compound	space group	theory	remark	mixing enthalpy with respect to P21/m Ti3Pt2Ni and P21/m Zr3Pt2Ni [meV per atom]
Zr5TiPt4Ni2	Pm	MACE-MPA-0 (machine-learned potential)	doubtful: the cell and its end members may not have kept one structure	7.95
Zr2TiPt2Ni	P21/m	HSE06	doubtful: it includes the strain energy of another functional's geometry	16.18